First-principles data

When the (001) surface plane of strontium copper germanide (SrCuGe) in P2<sub>1</sub>3 (d<sub>slab</sub> = 12.9 Å) is calculated with GGA-PBEsol, the electron work function is 3.3 eV. When a (001) film of intermetallic Sr<sub>3</sub>AgIn (film thickness ca. 11 Å, Miller indices {110} referred to the underlying tetragonal lattice) is calculated with r2SCAN meta-GGA, the electron work function is 2.9 eV. When the (100) surface of Pu2Pd2In in P4/mbm (3.7 Å film) is calculated with PBEsol+SOC (remark: not the ground state), the electron work function is 3.1 eV. When the (100) surface plane of lanthanum nickel ruthenium germanide (LaNiRuGe<sub>2</sub>) in I-4m2 (d<sub>slab</sub> = 6.1 Å) is calculated with DFT-LDA, the electron work function is 3.9 eV. We ran rev-vdW-DF2 on the (10-10) surface plane of intermetallic NbW<sub>2</sub> in P-3m1 (d<sub>slab</sub> = 15.6 Å) and found that its electron work function is 4.4 eV. When the (010) surface plane of titanium molybdenum cobalt silicide (Ti<sub>3</sub>MoCo<sub>2</sub>Si<sub>3</sub>) in Amm2 (d<sub>slab</sub> = 16.1 Å) is calculated with HSE06 hybrid DFT, the electron work function is 4.1 eV. When the (100) surface plane of intermetallic TiAu<sub>4</sub> in I4/m (d<sub>slab</sub> = 9.7 Å) is calculated with r2SCAN+SOC, the electron work function is 5.1 eV. When the (10-10) surface plane of yttrium molybdenum antimonide (Y<sub>6</sub>MoSb<sub>2</sub>) in P-62m (d<sub>slab</sub> = 21.0 Å) is calculated with BEEF-vdW, the electron work function is 3.1 eV. We ran HSE06 hybrid DFT on the (001) surface plane of iridium platinum germanide (IrPtGe<sub>2</sub>) in P2<sub>1</sub>/m (d<sub>slab</sub> = 12.4 Å) and found that its electron work function is 4.5 eV. When the (11-20) surface plane of intermetallic BaIrIn<sub>2</sub> in R3m (d<sub>slab</sub> = 4.7 Å) is calculated with GGA-PBEsol, the electron work function is 2.6 eV. When the (10-10) surface of CaZnSn in P63mc (4.0 Å film) is calculated with GGA-PBEsol, the electron work function is 3.6 eV. We ran HSE06 hybrid DFT on the (110) surface of V2Pt3 in I4/mmm (5.7 Å film) and found that its electron work function is 4.9 eV. When the (10-10) surface plane of yttrium palladium zinc silicide (Y<sub>3</sub>PdZn<sub>3</sub>Si<sub>2</sub>) in P-62m (d<sub>slab</sub> = 17.6 Å) is calculated with r2SCAN+SOC, the electron work function is 3.0 eV. We ran vdW-DF-cx on the (11-20) surface of AlNbC2 in R-3m (9.3 Å film) and found that its electron work function is 4.5 eV. We ran DFT-LDA on the (101) surface plane of potassium rhodium phosphide (KRh<sub>2</sub>P<sub>2</sub>) in I4/mmm (d<sub>slab</sub> = 11.1 Å) and found that its electron work function is 4.6 eV. We ran rev-vdW-DF2 on a sheet of ZrSeHI in R3m (3 layers) (remark: doubtful) and found that its electron work function is 3.0 eV. We ran r2SCAN meta-GGA on the (001) surface plane of titanium niobium carbide (Ti<sub>3</sub>Nb<sub>2</sub>C<sub>4</sub>) in C2/m (d<sub>slab</sub> = 19.6 Å) and found that its electron work function is 3.4 eV. We ran GGA-PBEsol on a sheet of lanthanum bromide (LaBr<sub>2</sub>) and found that its electron work function is 4.0 eV. We ran LDA+SOC on the (110) surface plane of neptunium selenide (NpSe) in Fm-3m (d<sub>slab</sub> = 8.0 Å) and found that its electron work function is 3.2 eV. We ran HSE06 hybrid DFT on a (010) film of Hf2TiIrO8 (about 10 Å thick ({110} on the underlying tetragonal axes), with S for the outermost O) (remark: doubtful) and found that its electron work function is 5.8 eV. We ran GGA-PBEsol on the (100) surface plane of strontium lanthanum silicide (SrLaSi<sub>4</sub>) in I-4m2 (d<sub>slab</sub> = 8.7 Å) and found that its electron work function is 3.3 eV. When the (10-10) surface of Ni3Cu5In4 in P-3m1 (11.1 Å film) is calculated with r2SCAN meta-GGA, the electron work function is 4.5 eV. When the (110) surface plane of francium niobium bromide (Fr<sub>2</sub>NbBr<sub>6</sub>) in Fm-3m (d<sub>slab</sub> = 11.4 Å) is calculated with r2SCAN+SOC, the electron work function is 4.3 eV. We ran GAM on the (010) surface of MoAs2 in C2/m (6.6 Å film) and found that its electron work function is 4.4 eV.